wurtzite AlN (space group P63mc), Cl on N's site, net spin 0 μB at charge +2 and 1 μB at charge +1 | r²SCAN (remark: such values missed their lab check) | reorganisation energy λ for q = +2, starting at the q = +1 equilibrium geometry 1.37 eV | mean number of phonons emitted (Huang–Rhys factor) on relaxing in charge state +2 from the charge +1 geometry 24 | accepting-mode phonon energy ħΩ for charge state +2, along the +2/+1 configuration coordinate 52 meV | accepting-mode phonon energy ħΩ for charge state +1, along the +2/+1 configuration coordinate 54 meV | FWHM at 0 K of the luminescence from hole capture by a centre of charge +1 0.67 eV
rutile TiO2 (space group P4_2/mnm), Mo_{Ti} center, spin state with total moment 1 μB for defect charge +1 and 2 μB for defect charge 0 | HSE06 + one-dimensional multiphonon theory (remark: depends on the cell's size; the host also self-traps holes; depends on where the coupling is taken; such values missed their lab check badly, and real capture can be far faster) | direct NMP hole capture cross section, 300 K, charge state 0 1.3e-22 cm² | direct NMP hole capture cross section, 150 K, charge state 0 3e-23 cm² | direct NMP hole capture cross section, 450 K, charge state 0 6.9e-22 cm² | hole capture coefficient C_p at 300 K by direct multiphonon capture, initial charge state 0 9.1e-16 cm³/s | thermal activation energy of σ_p near 300 K, hole capture by the defect in charge state 0 0.09 eV
zinc-blende GaP (space group F-43m), Si on Ga's site next to Te on P's site, charge +1, spin 1/2, about C3v symmetry, nucleus: Ga with 4 P at 2.36 to 2.37 Å, 7.74 Å from the atom with the most spin, mean of 6 alike | HSE (remark: this charge is never the stable one; rough, as it's sensitive to the k-mesh; the isotropic part lacks core polarization) | smallest-magnitude principal value of the ⁶⁹Ga hyperfine tensor 13.2 MHz | gallium-69 hyperfine parameter along the principal axis of second-strongest coupling 13.4 MHz | gallium-69 hyperfine parameter along the principal axis of strongest coupling 14.8 MHz
isolated Nb adatom on Al(111) | transition-state theory on PBEsol with r²SCAN+rVV10's prefactor (remark: the same calculation in r2SCAN+rVV10 missed its lab check on barriers; functionals disagree on its spin; the prefactor is assumed, and may be tenfold off) | atomic exchange rate per path, adatom with surface atom, at 25 °C 20000 s⁻¹ | atomic exchange rate per path, adatom with surface atom, at 100 °C 850000 s⁻¹ | atomic exchange rate per path, adatom with surface atom, at 250 °C 6.1e+07 s⁻¹ | atomic exchange rate per path, adatom with surface atom, at 400 °C 6.5e+08 s⁻¹
aqueous [Pb(SO4)2(H2O)3]²⁻, roughly square pyramidal, singlet, ligand bound by 2 sulfuryl O; ligand, in any protonation state: sulfate | B3LYP-D4/C-PCM with no outer waters | shortest bond length from Pb to the ligand's sulfuryl O 2.502 Å | longest bond length from Pb to the ligand's sulfuryl O 2.514 Å | r_min(Pb–O_water) 2.462 Å | max. lead–water bond length r(Pb–O_w) 2.681 Å
Pca2₁ Hf0.75Zr0.25O2 with 3.12% Si on the cation sites, stress-free, one Hf23Zr8SiO64 SQS, homogeneous ferroelectric reversal along the tetragonal-mediated path | r²SCAN (remark: not checked against measurements; the tetragonal structure is distorted) | transition-state energy for polarization switching, relative to the initial polar state 27.9 meV per formula unit | energy of the switched state relative to the initial state, with the dopant sites unchanged -2.2 meV per formula unit | spontaneous polarisation along c, taken as half the switched charge 45.9 μC cm⁻²
4H-SiC, Si_{i} center, 4H polytype, charge +1, spin 1/2, about C1 symmetry, nucleus: Si with 4 C at 1.87 to 1.89 Å, 2.93 Å from the atom with the most spin | PBEsol on HSE06 geometries (remark: this charge is never the stable one; probably depends on the cell's size; sensitive to the k-mesh; rough, as it's sensitive to the k-mesh; the isotropic part lacks core polarization) | Fermi-contact hyperfine coupling a for silicon-29 -39.7 MHz | anisotropic ²⁹Si hyperfine constant b (A∥ = a + 2b) -1.15 MHz
a-SiO2 carrying 2.1 trimethylsilyloxy groups and 2.1 OH per square nanometre, C atom (in C4H8O; bonded to 2 H and 2 C; one of 2 alike) of reacted butanal (turned into C5H11O (with CH3 from the slab, on Si)), surface coverage 0.69 nm⁻² | r²SCAN ΔSCF on r²SCAN+rVV10 geometries (remark: its lab check passed, but had no case like this; one small patch, and a learned potential made the glass; the surface is metastable, as it has a lower form; other products may be lower) | C 1s BE (vs. E_vac of the adsorbate-free surface, one-point calibration to experiment) 289.31 eV
reaction MoH2Cp2(g) + 2 SiH4(g) → MoSi2(s) + CpH(g) + 5/2 C2H2(g) + 9/2 H2(g) | ωB97M(2) with measured sublimation enthalpies and rev-vdW-DF2's formation energy of the solid (remark: the same calculation in ωB97M-V missed its lab check) | ΔH_rxn(298 K) 3.16 eV
the gas-phase abstraction Nb(N(CH3)2)5 + H → Nb(CH3NCH2)(N(CH3)2)4 + H2 | PBE0-D3(BJ)//ωB97X-D3(BJ) (remark: the same calculation in ωB97M-V missed its lab check on activation energies) | enthalpy barrier at 298 K with respect to the free reactants on the doublet potential energy surface -5.5 kJ mol⁻¹
amorphous In-Ga-Zn-O (In:Ga:Zn = 1:4:1), O atom (bonded to 3 Ga at 1.81 to 2.12 Å), pristine structure from quench run 4 | r²SCAN (remark: such values missed their lab check; a learned potential made the glass) | C_Q(¹⁷O) 3.16 MHz | asymmetry η_Q of the quadrupole coupling tensor 0.65
cleavage of the Ge–O bond by aqueous HF2⁻ in the Ge(OH)3-OGe(OH)3 cluster model of GeO2, cluster-continuum, 1 added explicit waters, etchant at 1 M, addition–elimination via an adduct | LC-ωPBE-D3(BJ)/SMD//B3LYP-D4 (remark: this method missed its lab check; with so few waters the separated reactants lie too high, so the etchant seems too reactive) | Gibbs free energy of association of the separated reactants into the reactant complex at 25 °C 1.9 kJ mol⁻¹ | ΔG of TS1 for Ge-F bond formation at 25 °C with respect to the separate reactants 20.9 kJ mol⁻¹ | free energy of intermediate 1 (adduct) at 25 °C with respect to the separated reactants 11.4 kJ mol⁻¹ | G(INT2, adduct) − G(separated reactants) at 25 °C 17.1 kJ mol⁻¹ | ΔG‡ for Ge-O bond cleavage via TS3 measured from the separated reactants at 25 °C 27.6 kJ mol⁻¹ | relative free energy of the product complex (PC) at 25 °C, with the sum of the isolated reactants set to zero -14.5 kJ mol⁻¹
TS for the homogeneous vapor-phase exchange of ligands that converts SiBr4 and In(CH3)3 into SiBr3CH3 and In(CH3)2Br, on the singlet potential energy surface | ωB97X-D3(BJ) | breaking Si–Br bond length 2.28 Å | Mayer bond order (MBO) of the Si–Br bond being broken 0.98 | breaking In–C bond length 2.27 Å | Mayer bond order (MBO) of the In–C bond being broken 0.63 | d(Si–C) of the forming bond 2.50 Å | Mayer bond order of the developing silicon–carbon bond 0.44
inward diffusion of S at the Si-terminated MnP-type RhSi(011) surface, b < a < c setting, S coverage 1.3 nm⁻², lowest-energy site ≤ 2.15 Å deep → lowest-energy site 2.15–4.3 Å deep | r²SCAN+rVV10 on rescaled rev-vdW-DF2 geometries (remark: not checked against measurements; metastable, as a structure with a displaced host atom lies over 1 eV lower; a whole plane shifted sideways, so it may depend on the slab's size; a lower route may have been missed; the saddle leads to a state with a displaced host atom; not the effective barrier, as the route passes a lower minimum that would trap the atom) | transition-state energy relative to the initial state, excluding zero-point energy 1.81 eV
gas-phase ligand-exchange reaction SiBr4 + TiCl4 → SiBr3Cl + TiBrCl3 | ωB97X-D3(BJ) | length of the new silicon–chlorine bond in the first reaction product 2.02 Å | Mayer bond order (MBO) of the newly formed Si–Cl bond in the first product 1.26 | Hirshfeld stockholder charge on the first product's silicon atom 0.28 e | length of the newly formed Ti–Br bond in the second product 2.30 Å | Mayer bond order of the second product's new titanium–bromine bond 1.21 | Hirshfeld charge of the titanium atom in the second product 0.39 e
antimony-doped CdTe (F-43m) with a dopant concentration of 4.5×10²⁰ atoms/cm³ (3.12% of the tellurium replaced), periodically arranged neutral impurities, cell dimensions from r2SCAN+rVV10 for the undoped crystal, no spin-orbit interaction | TASK on r²SCAN geometries (remark: not checked against measurements) | VBM position above E_F in the charged, jellium-compensated undoped cell with the same hole count 0.127 eV
the reaction AlHF* → AlH* + F* on Al/Ru-terminated RuAl(110) | harmonic transition-state theory on rev-vdW-DF2 (remark: this method missed its lab check on barriers) | log10(k_f/s⁻¹) at 200 °C -1.4 | log10(k_f/s⁻¹) at 300 °C 1.0 | log10(k_f/s⁻¹) at 400 °C 2.8 | log10 of the reverse rate constant in s⁻¹ at 300 °C, per site at unit coverages 12.7
bixbyite In2O3 (space group Ia-3), Sn on In's site next to Zn on In's site, charge 0, on the In site with 6 O at 2.13 to 2.23 Å and the In site with 6 O at 2.18 Å | r²SCAN (remark: such values missed their lab check) | O 1s ΔBE (initial state, defective minus perfect crystal, 2-atom average at 1.4 Å from the defect center) -0.07 eV | initial-state shift in O 1s core-electron binding energy (ΔCEBE) from its perfect-crystal value, for a single atom 2.6 Å from the defect center 0.27 eV | initial-state shift in O 1s core-electron binding energy (ΔCEBE) from its perfect-crystal value, for a single atom 2.7 Å from the defect center -0.21 eV | initial-state O 1s core-level binding-energy shift relative to the perfect crystal (single atom 2.8 Å from the defect center, lower value of the 2 inequivalent sites at that distance) -0.25 eV | initial-state O 1s core-level binding energy shift relative to the pristine crystal for an atom 2.8 Å from the defect center (higher value of 2 inequivalent site types at that distance) 0.27 eV | initial-state shift in O 1s core-electron binding energy (ΔCEBE) from its perfect-crystal value, for a single atom 3.1 Å from the defect center -0.25 eV
amorphous GaZnO_x (Ga/Zn = 5/1), O atom (bonded to 2 Ga and 1 Zn; 3.74 Å from the defect) at interstitial H (charge -1; as a hydroxyl; nearest metals Zn at 2.2 Å, Ga at 2.6 Å, Ga at 2.7 Å, Ga at 2.8 Å and Ga at 2.9 Å) | LAK on r²SCAN geometries (remark: such values missed their lab check; a learned potential made the glass; metals trap two of the electrons; includes a lasting rearrangement of the glass) | C_Q(¹⁷O) -3.88 MHz
H-containing S_Si complex near the interface of HfO2/SiO2 on Si0.75Ge0.25(001) coherently strained to Si, d = 2.5 Å into Si0.75Ge0.25, measured from interface 1 (SiO2 on the upper (001) face of Si0.75Ge0.25) | HSE (remark: one site in one model; this method missed its lab check) | E_t − E_v (+1/0), Si0.75Ge0.25 0.72 eV
reaction Ta((CH3)3CN)(HN(CH3)2)(N(CH3)2)2(NH2)* → Ta((CH3)3CN)(N(CH3)2)2(NH2)* + HN(CH3)2* on N-terminated ε-TaN(10-11) | r²SCAN+rVV10//rev-vdW-DF2 (remark: the same calculation in rev-vdW-DF2 missed its lab check; the barrier may be too low, as DFT didn't follow the whole path) | activation barrier relative to the adsorbed reactant 0.02 eV
WC (space group P-6m2), freestanding 0.43-nm-diameter nanowire oriented along the [0001] direction, wire stoichiometry W2C2, 4-atom 1D unit cell, alternative spin state, summed moment 0.85 μB/cell, max. local moment 1.41 μB | RPBE on rescaled r²SCAN geometries (remark: partly reconstructed from the ideal cut; a lower magnetic state may have been missed) | relative energy per cell of 4 atoms (reference spin state: largest moment 1.32 μB, sum of moments 0.76 μB) 0.003 eV
initially clean Ge(100)-p(2×2) (asymmetric dimers) with 12.5 F/nm² added, recoil ejection of F from the surface, F recoil perpendicular to and away from the surface, outermost site, 1 F–Ge surface bond, cell area 1.28 nm², 0 K | HSE06 on r²SCAN geometries (remark: the same calculation in r2SCAN missed its lab check on differences between elements' cohesive energies) | unrelaxed removal energy of neutral F (all atoms fixed) 4.73 eV
gaseous Sn(vinyl), name: vinyltin | binary-encounter-Bethe (BEB) theory on G0W0 levels//ωB97X-D3(BJ) (remark: this method missed its lab check) | maximum total electron-impact ionization cross section 10.5 Å²